First-principles data

HISS predicts that TiAu3 [I4/mmm, No. 139] has a calculated band gap Eg of 0.00 eV.